Simulation summary

Q: What does PBEsol+DMFT give for CsCoS₂ [Immm]?
A: The largest screened d-shell local moment in the paramagnetic phase is 0.683 μB, the max. instantaneous d moment is 1.669 μB and the quasiparticle mass renormalisation is 1.648.

Q: What does PBEsol+DMFT give for Ti₄AgSiN₂ [P6̄m2]?
A: The largest screened d-shell local moment in the paramagnetic phase is 0.103 μB, the max. instantaneous d moment is 1.563 μB and the quasiparticle mass renormalisation is 1.171.